- h-BN in P63/mmc, N on B's site, net spin 0 μB at charge 0 and 1 μB at charge -1: HSE06 (remark: a lower electronic state was found; the same atoms are lower as another defect; from an extrapolated curve; such values missed their lab check) Franck–Condon energy E$_{FC}$ in final charge state -1, from the ground-state geometry of initial charge state 0 2.09 eV
- aluminum nitride (AlN), (Y$_\text{Al}$–Va$_\text{N}$) defect complex, charge -2, spin 1/2, about Cs symmetry, nucleus: N with 4 Al at 1.86 to 1.99 Å, 3.53 Å from the atom with the most spin, mean of 2 alike: DD-PBE0 on HSE06 geometries (remark: the sign means little, as η is near 1) ¹⁴N quadrupole coupling constant e²qQ/h -0.27 MHz
- monoclinic HfO2 in P21/c, Al on Hf's site next to Si on Hf's site, charge 0, spin 1/2, about C1 symmetry, nucleus: Al with 6 O at 1.86 to 2.01 Å, part of the defect, 4.95 Å from the atom with the most spin: r2SCAN on HSE06 geometries (remark: a lower, rearranged state exists; the isotropic part lacks core polarization) isotropic hyperfine parameter a for ²⁷Al 0.23 MHz, axial part b of the aluminum-27 hyperfine interaction (A∥ = A$_{iso}$ + 2b) 0.31 MHz
- wurtzite GaN in P63mc, Al on Ga's site next to Cd on Ga's site, charge 0, spin 1/2, about Cs symmetry, nucleus: N with 3 Ga at 1.90 to 1.92 Å and 1 Cd at 2.14 Å, 3.55 Å from the atom with the most spin, mean of 2 alike: HSE06 ¹⁴N isotropic hyperfine coupling constant 1.72 MHz, ¹⁴N anisotropic hyperfine constant b (A∥ = a + 2b) 2.90 MHz, ¹⁴N quadrupole coupling constant e²qQ/h -0.70 MHz, quadrupole asymmetry parameter 0.64, net spin within the atom's Voronoi cell 0.052 electrons, s contribution to the site's PAW-sphere spin magnetisation 0.001 electrons
- amorphous SiO2 with 4.1 OH per nm², band of the Si-O stretch of OH bonded to Si (3 modes per cell) at the reacting site before the step O-H* + Si(nPr)(OMe)3 → O-Si(nPr)(OMe)2* + MeOH, 1.5 nm² cell: PBEsol (remark: not checked against measurements; one small patch, and a learned potential made the glass; less sure, as it couples to atoms that were held; rough, from few k-points) IR intensity per cell summed over both in-plane directions 490 km/mol
- an extra Br atom in amorphous W2N, mean over cells, most stable site half filled in equilibrium with ideal Br2 gas: r2SCAN (remark: not checked against measurements; the glass itself settled at a site, which makes this unsure; a most stable site has a host atom moved to another place, and a lower one may have been missed; a site's energy may be too low, if the glass itself settled; a learned potential made the glass) log₁₀ P (gas pressure P in bar) at 25 °C 41.9, log₁₀ P (gas pressure P in bar) at 100 °C 35.4, log₁₀ P (gas pressure P in bar) at 400 °C 23.7
- bare alpha-Al$_{2}$O$_{3}$ (0001), C atom (bonded to 3 H and Si; C-Si 1.85 Å; one of 2 alike) of intact adsorbed SiMe3(OMe), coverage 0.73 per nm²: r2SCAN ΔSCF on r2SCAN+rVV10 geometries (remark: not checked against measurements; at best metastable, as a reacted form is lower) C 1s core-level shift vs. C bonded to 3 H and Si in gas-phase SiMe3(OMe) -0.29 eV
- polar orthorhombic (Pca21) Hf0.5Zr0.5O2 with Al on 6.25% of the cation sites and W on 3.12% of the cation sites, stress-free, one quasi-random Zr15Hf14Al2WO64 cell, lowest unconstrained path found for polarization reversal in 32 formula units: LDA (remark: not checked against measurements; may be too low; the saddle is unconfirmed) ΔE$_{sw}$ (switching barrier) 23.8 meV per formula unit